Compound; Symmetry; Case; Theory; Remark; Result
aqueous-phase ligand substitution [Sr(H2O)9]²⁺ + C5H7O2⁻ → [Sr(C5H7O2)(H2O)6]⁺ + 3 H2O; -; ligand, in any protonation state: acetylacetonate; ωB97M-V/SMD//B3LYP-D4 with 12 explicit outer waters; "this method missed its lab check; the method's mean absolute error on like measurements is 1.8 log units"; "log K for binding at 25 °C 4.0; standard Gibbs free energy change for the reaction at 25 °C -22.8 kJ/mol"
α-cristobalite SiO2 (101) with silanol number α_OH = 4.9 nm⁻² (single silanols); -; "Si atom (in C2H6O2Si; bonded to 2 O, and to O of the surface) of the adsorbed product of the step O-Si(nPr)(OMe)2* + H → O-Si(OMe)2* + C3H8 (earlier: Si(nPr)(OMe)3 binds at O-H and loses OMe as MeOH), surface coverage 0.61 nm⁻²"; r2SCAN+rVV10; the product may have lower forms; "d_Si-O 1.64 Å; adsorbate–substrate bond distance d(Si–O) 1.62 Å; z − z(top heavy atom of the adsorbate-free surface) 1.2 Å"
the gas-phase dissociative electron attachment e⁻ + SnEtCl → SnCl⁻ + C2H5; -; -; B2GP-PLYP-D3(BJ)//ωB97X-D3(BJ); not checked against measurements; thermodynamic energy threshold E_thr at 0 K 0.85 eV
the gas-phase ion-pair formation e⁻ + BMeBr → BMe⁺ + Br⁻ + e⁻; -; -; CCSD(T)//ωB97X-D3(BJ); not checked against measurements; thermodynamic energy threshold E_thr at 0 K 8.75 eV
gas-phase reaction WHF3 → WF2 + HF; -; -; PBE0-D3(BJ); -; "size of the imaginary frequency along the reaction coordinate at the transition state 984 1/cm; length of the W-H bond being cleaved at the first-order saddle point 1.875 Å; length of the W-F bond being cleaved at the first-order saddle point 2.158 Å; TS F-H bond distance (bond being made) 1.119 Å"
gaseous W(C6H6)2; -; at 10 Pa with 100 Pa N2 as the bath gas; unimolecular rate theory on PBE0-D3(BJ); "the same calculation in ωB97M-V missed its lab check on main-group rates; the fastest channel needs a change of spin, so may be far slower; a ground state's spin is unsure"; "log10 of the upper-bound overall first-order rate of one-step unimolecular decomposition in s⁻¹ at 100 °C -34.3; log10 of the upper-bound overall first-order rate of one-step unimolecular decomposition in s⁻¹ at 200 °C -22.8; log10 of the upper-bound overall first-order rate of one-step unimolecular decomposition in s⁻¹ at 300 °C -15.4; log10 of the upper-bound overall first-order rate of one-step unimolecular decomposition in s⁻¹ at 400 °C -10.2; temperature giving an upper bound of 0.01 s⁻¹ on the total first-order rate constant for one-step unimolecular decomposition 655 °C"
interstitial O2 in low-density a-InGaZnO4 (5.53 g/cm³); -; charge -2, as a peroxide ion, with O bonded to Ga at 1.92 Å, In at 2.60 Å, and O bonded to Zn at 1.94 Å, Ga at 2.04 Å, In at 2.37 Å; r²SCAN; a learned potential made the glass; "bond distance R_O–O 1.537 Å; highest harmonic vibrational frequency of the defect atoms (host fixed) 816 1/cm; mean Bader atomic charge Q_B of the specified O atoms -0.72 e"
Ir4Si5; P2_1/m; -; RPBE//rev-vdW-DF2; not checked against measurements; "Gibbs free energy of formation at 200 °C (harmonic approximation) -0.649 eV per atom; Gibbs free energy of formation at 300 °C (harmonic approximation) -0.649 eV per atom; Gibbs free energy of formation at 400 °C (harmonic approximation) -0.649 eV per atom"
monolayer of GaSe atop a polar Ga2Se3 monolayer isostructural with α-In2Se3; -; cells: 1×1 on 1×1, polar layer: strained to match, dipole toward GaSe, fourfold side at the interface; rev-vdW-DF2 with spin-orbit coupling; not checked against measurements; "VBM with respect to the top-side vacuum level (at 0.29 of the way from Γ to M) -5.017 eV; fraction of the VBM probability density in layer 1 from the bottom 100 %; fraction of the VBM probability density in layer 2 from the bottom 0.00 %; conduction band minimum at Γ relative to the top vacuum level -4.297 eV; wavefunction weight on layer 1 from the bottom at the conduction band edge E_c 42 %; wavefunction weight on layer 2 from the bottom at the conduction band edge E_c 58 %"
self-trapped holes (a peroxide at charge +2) in amorphous In-Ga oxide (In:Ga = 2:1); -; on atoms within a few Å of an O site at the top of the valence band, originally bonded to In at 2.14 Å, In at 2.19 Å, In at 2.20 Å, In at 2.27 Å; DD-PBE0; "a learned potential made the glass; not checked against measurements, and a related check on crystals missed; one site in one model"; "(+2/0) charge transition level below the CBM 1.48 eV; (+2/0) charge transition level above the VBM 1.68 eV"
elementary step CH2NH* + * → CH2* + NH* on Pt(111); -; -; rev-vdW-DF2; not checked against measurements; ΔE_rxn (species adsorbed separately) 0.09 eV
the gas-phase dissociation TiCl3(NHtBu) → TiCl3 + NHtBu; -; -; ωB97M-V//ωB97X-D3(BJ); not checked against measurements; bond strength (BDE, 0 K) 3.16 eV
gaseous CoClBr⁻; -; anion of: bromochlorocobalt; ωB97M-V//ωB97X-D3(BJ); -; 2S+1 (ground state) 3
wurtzite AlN; P63mc; interstitial O, charge -2, C3v symmetry, atom: the defect's O, with 3 Al as neighbours; r²SCAN; -; "highest single-atom vibrational wavenumber with all other atoms frozen 683 1/cm; Einstein wavenumber along the intermediate principal axis (all other atoms fixed) 673 1/cm; Einstein wavenumber along the softest principal axis (all other atoms fixed) 518 1/cm"
ZrO2:Sc (6.25 cat%) in the monoclinic P21/c phase with compensating V_O on 1.56% of sites; -; epitaxially strained to the (111) plane of the polar phase at 0% biaxial strain, in its own lowest-energy orientation, single Zr30Sc2O63 SQS; r2SCAN+rVV10; "not checked against measurements; the monoclinic phase is strongly distorted"; relative energy with respect to the ferroelectric Pca2_1 film 41.4 meV per formula unit
RuCp2 adsorbed on hydroxylated monoclinic HfO2(-111), with 2.3 terminal OH and 2.3 bridging OH per nm²; -; intact molecule, surface coverage 0.76 nm^-2; rev-vdW-DF2//r2SCAN+rVV10; not checked against measurements; adsorption energy (negative if bound) -0.60 eV
threefold-coordinated (sp²) amorphous BN; -; one Kr atom; rev-vdW-DF2 on r2SCAN+rVV10 geometries; "not checked against measurements; the glass is a bond-switching model"; E_sol (most stable site, vs. free gas, < 0 if bound, median of 5 cells) -0.24 eV
bare NiSi(010), in the setting Pnma, whose b is the shortest axis; -; Ru atom (bonded to 4 O, and to Ni of the surface) of intact adsorbed RuO4, coverage 0.89 per nm²; r2SCAN+rVV10; "the thin slab distorts; the surface is metastable, as it has a lower form; partly dissociated, with a bond stretched by over 18%; at best metastable, as a reacted form is lower"; "length of the shortest ruthenium–oxygen bond 1.79 Å; longest Ru-O bond distance 2.08 Å; adsorbate–substrate bond distance d(Ru–Ni) 2.76 Å; z − z(top heavy atom of the adsorbate-free surface) 1.5 Å"
reaction Rh(cod)(Cp)* + O* → Rh(cyclo[CCH2CH2CHCHCH2CH2CH])(Cp)* + OH* on Rh(211); -; cod: 1,5-cyclooctadiene; harmonic transition-state theory on rev-vdW-DF2; this method missed its lab check on barriers; "lg(k_f/s⁻¹) at 200 °C, site-normalised, unit coverages 7.4; lg(k_f/s⁻¹) at 300 °C, site-normalised, unit coverages 8.3; lg(k_f/s⁻¹) at 400 °C, site-normalised, unit coverages 8.9; log10 of the reverse rate constant in s⁻¹ at 300 °C, per site at unit coverages -6.7"
fluorine-doped silicate glass (SiOF) with 7 at% F (Si36F8O68 supercell); -; reaction Si-F + H2 → Si-H + HF of one molecule with one Si-F bond, for one representative 1.58 Å bond, attacked Si with Si–F 1.58 Å and Si–O 1.61, 1.61 and 1.61 Å, leaving F bonded to 1 Si; r2SCAN on r2SCAN+rVV10 geometries; "barely checked against measurements; the glass is a bond-switching model; probably about 0.2 eV too low, to judge by coupled cluster on molecules"; "saddle-point energy (isolated molecule + pristine glass taken as zero) 2.66 eV; ΔE‡ relative to the molecule's lowest minimum beside the bond 2.70 eV"
3C-silicon carbide; -; substitutional Ti on the C site (TiC); HSE; "a lower state may be missing; this method missed its lab check"; lowest stable charge state 0.00 e
zinc blende AlN with Sc on 16.7% of the cation sites; -; stress-free, one quasi-random Al40Sc8N48 cell; r2SCAN+rVV10; -; "mean net Bader charge of Al 2.49 e; mean net Bader charge of Sc 1.87 e; mean net Bader charge of N -2.38 e"
wurtzite AlN with Sc on 45.8% of the cation sites; -; stress-free, one quasi-random Al26Sc22N48 cell, single domain; r2SCAN+rVV10; -; frozen-ion elastic constant C33 325 GPa
bare Cu(111) surface; -; intact adsorbed SiMe2(NMe2)2, surface coverage 1.14 nm⁻²; r2SCAN on r2SCAN+rVV10 geometries; -; Φ (with adsorbate) 2.98 eV
baddeleyite (zirconium oxide); -; Ar in an interstitial position (Ar_i); HSE; -; "nearest-neighbour Ar–O distance, charge state +2 2.49 Å; nearest-neighbour Ar–O distance, charge state 0 2.36 Å; nearest-neighbour Ar–O distance, charge state -1 2.40 Å"
Si2Cl6 on Si(100)-(2×1) with each dimer atom capped by a single F; -; intact molecule, surface coverage 0.85 nm^-2; HSE06-D3//r2SCAN+rVV10; not checked against measurements; adsorption energy (negative if bound) -0.57 eV
amorphous oxide with a metal composition of In:Ga:Zn = 5:1:6; -; "O atom (of a hydroxyl; neighbours Zn at 2.03 Å (which has 4 O), In at 2.29 Å (5 O); H at 0.988 Å; 0.99 Å from the defect) at interstitial H (charge -1; as a hydroxyl; nearest metals In at 2.6 Å, Zn at 2.6 Å, In at 2.7 Å, Zn at 2.7 Å and In at 2.8 Å)"; LAK ΔSCF on r2SCAN geometries; "a learned potential made the glass; the structure isn't a minimum in HSE06; it may ionize in a larger cell; metals trap two of the electrons, and in HSE06 such forms are almost never as stable as charge +1; without the cell's charged background, about 0.2 eV higher per unit of positive charge"; ΔBE(O 1s) relative to the O mean in the defect-free film 0.62 eV
SiHCH2CHCH2 on Si-terminated NiSi2(111); -; -; rev-vdW-DF2; -; "Bader net charge Q_ads -0.89 e; adsorption-induced work function change at a coverage of one adsorbate per 1.15 nm² -0.46 eV; ω_max of the adsorbate (harmonic) 2972 1/cm"
Mo(110) with half a monolayer of O adsorbed at three-fold hollows in a (2×1) pattern; -; "surface Mo atom (bonded to H, O and 10 Mo, and to C of the adsorbate; 1.0 Å below the adsorbate-free surface's top heavy atom) beside intact adsorbed GaMe3, surface coverage 0.89 nm⁻²"; r2SCAN ΔSCF on r2SCAN+rVV10 geometries; "its lab check passed, but had no case like this; at best metastable, as a reacted form is lower"; "Mo 3d5/2 core-electron binding energy (CEBE) from E_F on a scale anchored to one measured line 228.19 eV; Mo 3d5/2 BE shift from the substrate signal 0.29 eV; initial-state contribution to the substrate-referenced molybdenum 3d5/2 binding-energy shift 0.46 eV; final-state component of the Mo 3d5/2 CLS (referenced to the substrate line) -0.17 eV"
bare bixbyite Y2O3(111) surface; -; reaction Y(HCOO)* + HCOOH(g) → Y(HCOO)2* + H* (on O) at a top Y atom (originally bonded to 5 O), A = 1.94 nm² per surface cell; HSE06-D3(BJ)//r2SCAN+rVV10; "not checked against measurements; a state may be metastable"; reaction energy of the ligand's uptake -2.24 eV
aqueous etching reaction in which HF acts with H3PO4 to split the Si–N bond of Si(NH2)3-N(SiH3)2 (a model cluster for Si3N4); -; 1 M pre-complexed etchant, +3 explicit H2O, associative route; r2SCAN-D4/SMD//B3LYP-D4; "this method missed its lab check; the change with temperature is unreliable; probably overstates the barrier, as another protonated group would leave first; ωB97M-V's Si-N barriers are far below those from measured etch rates"; "log10 of the per-bond transition state theory rate in s⁻¹ at 80 °C with 1 M preformed etchant complex -5.2; log10 of the per-bond transition state theory rate in s⁻¹ at 160 °C with 1 M preformed etchant complex -1.7"
O-vacancy defect near the interface of an amorphous Al2O3 film on amorphous InGa3Zn2O8; -; z = 3.9 Å into a-InGa3Zn2O8 (z = 0 at interface 2), bonding neighbors: 2 Ga, 1 Zn; TASK; "one site in one model; a lower structure may be missing; the same calculation in HSE06 missed its lab check"; (+2/0) charge transition level above the VBM of amorphous InGa3Zn2O8 1.71 eV